| Formula | System | Theory | Result |
|---|---|---|---|
| an isolated pair of neutral Cl and Hg atoms | lowest electronic state found | scalar-relativistic r2SCAN | highest occupied molecular orbital (HOMO) energy at r = 2.2 Å -6.28 eV |
| an isolated pair of neutral Zn and Hg atoms | lowest electronic state found | scalar-relativistic r2SCAN | highest occupied molecular orbital (HOMO) energy at r = 0.8 Å -5.35 eV; highest occupied molecular orbital (HOMO) energy at r = 0.9 Å -5.71 eV; highest occupied molecular orbital (HOMO) energy at r = 1 Å -5.49 eV; highest occupied molecular orbital (HOMO) energy at r = 1.1 Å -4.80 eV; highest occupied molecular orbital (HOMO) energy at r = 1.2 Å -4.31 eV; highest occupied molecular orbital (HOMO) energy at r = 1.3 Å -4.05 eV |
| two-atom system of uncharged B and Cu in free space | lowest electronic state found | scalar-relativistic r2SCAN | highest occupied molecular orbital (HOMO) energy at r = 1.4 Å -4.31 eV; highest occupied molecular orbital (HOMO) energy at r = 1.5 Å -4.91 eV; highest occupied molecular orbital (HOMO) energy at r = 1.6 Å -4.96 eV |
| two-atom system of uncharged Ge and Pt in free space | lowest electronic state found | scalar-relativistic r2SCAN | highest occupied molecular orbital (HOMO) energy at r = 0.35 Å -4.06 eV; highest occupied molecular orbital (HOMO) energy at r = 0.4 Å -3.90 eV; highest occupied molecular orbital (HOMO) energy at r = 0.45 Å -4.49 eV; highest occupied molecular orbital (HOMO) energy at r = 0.5 Å -4.24 eV; highest occupied molecular orbital (HOMO) energy at r = 0.6 Å -4.11 eV; highest occupied molecular orbital (HOMO) energy at r = 0.7 Å -4.43 eV |
| two-atom system of uncharged Ca and Tc in free space | lowest electronic state found | scalar-relativistic r2SCAN | highest occupied molecular orbital (HOMO) energy at r = 0.25 Å -5.83 eV; highest occupied molecular orbital (HOMO) energy at r = 0.3 Å -5.32 eV; highest occupied molecular orbital (HOMO) energy at r = 0.35 Å -4.93 eV; highest occupied molecular orbital (HOMO) energy at r = 0.4 Å -6.07 eV; highest occupied molecular orbital (HOMO) energy at r = 0.45 Å -5.15 eV; highest occupied molecular orbital (HOMO) energy at r = 0.5 Å -4.30 eV |
| an isolated pair of neutral P atoms | lowest electronic state found | scalar-relativistic r2SCAN | highest occupied molecular orbital (HOMO) energy at r = 0.9 Å -3.90 eV; highest occupied molecular orbital (HOMO) energy at r = 1 Å -4.19 eV; highest occupied molecular orbital (HOMO) energy at r = 1.1 Å -4.80 eV; highest occupied molecular orbital (HOMO) energy at r = 1.2 Å -5.50 eV; highest occupied molecular orbital (HOMO) energy at r = 1.3 Å -6.11 eV; highest occupied molecular orbital (HOMO) energy at r = 1.4 Å -6.56 eV |
| two-atom system of uncharged Li and Sc in free space | lowest electronic state found | scalar-relativistic r2SCAN | highest occupied molecular orbital (HOMO) energy at r = 0.7 Å -4.24 eV; highest occupied molecular orbital (HOMO) energy at r = 0.8 Å -4.12 eV; highest occupied molecular orbital (HOMO) energy at r = 0.9 Å -3.98 eV; highest occupied molecular orbital (HOMO) energy at r = 1 Å -3.89 eV; highest occupied molecular orbital (HOMO) energy at r = 1.1 Å -3.84 eV; highest occupied molecular orbital (HOMO) energy at r = 1.2 Å -3.82 eV |
| an isolated pair of neutral H and V atoms | lowest electronic state found | scalar-relativistic r2SCAN | highest occupied molecular orbital (HOMO) energy at r = 0.6 Å -3.04 eV; highest occupied molecular orbital (HOMO) energy at r = 0.7 Å -3.26 eV; highest occupied molecular orbital (HOMO) energy at r = 0.8 Å -3.51 eV; highest occupied molecular orbital (HOMO) energy at r = 0.9 Å -3.75 eV; highest occupied molecular orbital (HOMO) energy at r = 1 Å -3.84 eV; highest occupied molecular orbital (HOMO) energy at r = 1.1 Å -3.94 eV |
| two-atom system of uncharged Sb and Bi in free space | lowest electronic state found | scalar-relativistic r2SCAN | highest occupied molecular orbital (HOMO) energy at r = 0.4 Å -5.27 eV; highest occupied molecular orbital (HOMO) energy at r = 0.45 Å -4.54 eV; highest occupied molecular orbital (HOMO) energy at r = 0.5 Å -4.17 eV; highest occupied molecular orbital (HOMO) energy at r = 0.6 Å -3.80 eV; highest occupied molecular orbital (HOMO) energy at r = 0.7 Å -1.70 eV; highest occupied molecular orbital (HOMO) energy at r = 0.8 Å -2.45 eV |
| an isolated pair of neutral Al and Sb atoms | lowest electronic state found | scalar-relativistic r2SCAN | highest occupied molecular orbital (HOMO) energy at r = 0.6 Å -2.38 eV; highest occupied molecular orbital (HOMO) energy at r = 0.7 Å -5.77 eV; highest occupied molecular orbital (HOMO) energy at r = 0.8 Å -6.95 eV; highest occupied molecular orbital (HOMO) energy at r = 0.9 Å -7.11 eV; highest occupied molecular orbital (HOMO) energy at r = 1 Å -7.22 eV; highest occupied molecular orbital (HOMO) energy at r = 1.1 Å -7.18 eV |
| two-atom system of uncharged Mn and Zr in free space | lowest electronic state found | scalar-relativistic r2SCAN | highest occupied molecular orbital (HOMO) energy at r = 1.2 Å -3.00 eV; highest occupied molecular orbital (HOMO) energy at r = 1.3 Å -3.10 eV; highest occupied molecular orbital (HOMO) energy at r = 1.4 Å -3.24 eV; highest occupied molecular orbital (HOMO) energy at r = 1.5 Å -3.43 eV; highest occupied molecular orbital (HOMO) energy at r = 1.6 Å -3.28 eV; highest occupied molecular orbital (HOMO) energy at r = 1.8 Å -3.85 eV |
| an isolated pair of neutral Mg and Si atoms | lowest electronic state found | scalar-relativistic r2SCAN | highest occupied molecular orbital (HOMO) energy at r = 0.1 Å -2.53 eV; highest occupied molecular orbital (HOMO) energy at r = 0.125 Å -1.68 eV; highest occupied molecular orbital (HOMO) energy at r = 0.15 Å -1.36 eV; highest occupied molecular orbital (HOMO) energy at r = 0.2 Å -4.07 eV; highest occupied molecular orbital (HOMO) energy at r = 0.25 Å -4.57 eV; highest occupied molecular orbital (HOMO) energy at r = 0.3 Å -4.99 eV |
| two-atom system of uncharged Be and I in free space | lowest electronic state found | scalar-relativistic r2SCAN | highest occupied molecular orbital (HOMO) energy at r = 1.6 Å -4.51 eV; highest occupied molecular orbital (HOMO) energy at r = 1.8 Å -4.79 eV; highest occupied molecular orbital (HOMO) energy at r = 2 Å -5.12 eV |
| two-atom system of uncharged He and Al in free space | lowest electronic state found | scalar-relativistic r2SCAN | highest occupied molecular orbital (HOMO) energy at r = 0.6 Å -4.18 eV; highest occupied molecular orbital (HOMO) energy at r = 0.7 Å -4.08 eV; highest occupied molecular orbital (HOMO) energy at r = 0.8 Å -4.03 eV; highest occupied molecular orbital (HOMO) energy at r = 0.9 Å -3.97 eV; highest occupied molecular orbital (HOMO) energy at r = 1 Å -3.90 eV; highest occupied molecular orbital (HOMO) energy at r = 1.1 Å -3.82 eV |
| two-atom system of uncharged Ar and Se in free space | lowest electronic state found | scalar-relativistic r2SCAN | highest occupied molecular orbital (HOMO) energy at r = 0.5 Å -3.94 eV; highest occupied molecular orbital (HOMO) energy at r = 0.6 Å -3.92 eV; highest occupied molecular orbital (HOMO) energy at r = 0.7 Å -3.37 eV; highest occupied molecular orbital (HOMO) energy at r = 0.8 Å -3.86 eV; highest occupied molecular orbital (HOMO) energy at r = 0.9 Å -3.95 eV; highest occupied molecular orbital (HOMO) energy at r = 1 Å -4.04 eV |
| two-atom system of uncharged Cl and Nb in free space | lowest electronic state found | scalar-relativistic r2SCAN | highest occupied molecular orbital (HOMO) energy at r = 0.6 Å -3.94 eV; highest occupied molecular orbital (HOMO) energy at r = 0.7 Å -3.87 eV; highest occupied molecular orbital (HOMO) energy at r = 0.8 Å -3.95 eV; highest occupied molecular orbital (HOMO) energy at r = 0.9 Å -3.93 eV; highest occupied molecular orbital (HOMO) energy at r = 1 Å -3.73 eV; highest occupied molecular orbital (HOMO) energy at r = 1.1 Å -3.35 eV |
| an isolated pair of neutral Ne and Rh atoms | lowest electronic state found | scalar-relativistic r2SCAN | highest occupied molecular orbital (HOMO) energy at r = 1.1 Å -4.21 eV; highest occupied molecular orbital (HOMO) energy at r = 1.2 Å -4.56 eV; highest occupied molecular orbital (HOMO) energy at r = 1.3 Å -4.48 eV; highest occupied molecular orbital (HOMO) energy at r = 1.4 Å -3.67 eV; highest occupied molecular orbital (HOMO) energy at r = 1.5 Å -3.42 eV; highest occupied molecular orbital (HOMO) energy at r = 1.6 Å -4.05 eV |
| two-atom system of uncharged Mg and I in free space | lowest electronic state found | scalar-relativistic r2SCAN | highest occupied molecular orbital (HOMO) energy at r = 0.2 Å -3.00 eV; highest occupied molecular orbital (HOMO) energy at r = 0.25 Å -3.97 eV; highest occupied molecular orbital (HOMO) energy at r = 0.3 Å -4.85 eV; highest occupied molecular orbital (HOMO) energy at r = 0.35 Å -1.29 eV; highest occupied molecular orbital (HOMO) energy at r = 0.4 Å -1.77 eV; highest occupied molecular orbital (HOMO) energy at r = 0.45 Å -2.08 eV |
| two-atom system of uncharged Se and Te in free space | lowest electronic state found | scalar-relativistic r2SCAN | highest occupied molecular orbital (HOMO) energy at r = 1.3 Å -3.84 eV; highest occupied molecular orbital (HOMO) energy at r = 1.4 Å -3.98 eV; highest occupied molecular orbital (HOMO) energy at r = 1.5 Å -4.14 eV; highest occupied molecular orbital (HOMO) energy at r = 1.6 Å -4.32 eV; highest occupied molecular orbital (HOMO) energy at r = 1.8 Å -4.72 eV; highest occupied molecular orbital (HOMO) energy at r = 2 Å -5.13 eV |
| W + W system (two neutral atoms in free space) | lowest electronic state found | scalar-relativistic r2SCAN | highest occupied molecular orbital (HOMO) energy at r = 0.45 Å -3.13 eV; highest occupied molecular orbital (HOMO) energy at r = 0.5 Å -3.02 eV; highest occupied molecular orbital (HOMO) energy at r = 0.6 Å -2.43 eV; highest occupied molecular orbital (HOMO) energy at r = 0.7 Å -2.47 eV; highest occupied molecular orbital (HOMO) energy at r = 0.8 Å -3.27 eV; highest occupied molecular orbital (HOMO) energy at r = 0.9 Å -3.45 eV |
| two-atom system of uncharged Ca and Cs in free space | lowest electronic state found | scalar-relativistic r2SCAN | highest occupied molecular orbital (HOMO) energy at r = 2 Å -2.01 eV; highest occupied molecular orbital (HOMO) energy at r = 2.2 Å -2.17 eV; highest occupied molecular orbital (HOMO) energy at r = 2.4 Å -2.36 eV; highest occupied molecular orbital (HOMO) energy at r = 2.6 Å -2.42 eV; highest occupied molecular orbital (HOMO) energy at r = 2.8 Å -2.36 eV; highest occupied molecular orbital (HOMO) energy at r = 3 Å -2.24 eV |
| an isolated pair of neutral H atoms | lowest electronic state found | scalar-relativistic r2SCAN | highest occupied molecular orbital (HOMO) energy at r = 0.25 Å -14.51 eV; highest occupied molecular orbital (HOMO) energy at r = 0.3 Å -14.02 eV; highest occupied molecular orbital (HOMO) energy at r = 0.35 Å -13.56 eV; highest occupied molecular orbital (HOMO) energy at r = 0.4 Å -13.12 eV; highest occupied molecular orbital (HOMO) energy at r = 0.45 Å -12.70 eV; highest occupied molecular orbital (HOMO) energy at r = 0.5 Å -12.32 eV |
| two-atom system of uncharged Sc and Os in free space | lowest electronic state found | scalar-relativistic r2SCAN | highest occupied molecular orbital (HOMO) energy at r = 1.3 Å -3.22 eV; highest occupied molecular orbital (HOMO) energy at r = 1.4 Å -3.37 eV; highest occupied molecular orbital (HOMO) energy at r = 1.5 Å -3.61 eV; highest occupied molecular orbital (HOMO) energy at r = 1.6 Å -3.90 eV; highest occupied molecular orbital (HOMO) energy at r = 1.8 Å -4.04 eV; highest occupied molecular orbital (HOMO) energy at r = 2 Å -3.79 eV |
| two-atom system of uncharged Be and Rb in free space | lowest electronic state found | scalar-relativistic r2SCAN | highest occupied molecular orbital (HOMO) energy at r = 0.8 Å -2.86 eV; highest occupied molecular orbital (HOMO) energy at r = 0.9 Å -3.64 eV; highest occupied molecular orbital (HOMO) energy at r = 1 Å -3.53 eV; highest occupied molecular orbital (HOMO) energy at r = 1.1 Å -2.77 eV; highest occupied molecular orbital (HOMO) energy at r = 1.2 Å -2.81 eV; highest occupied molecular orbital (HOMO) energy at r = 1.3 Å -2.85 eV |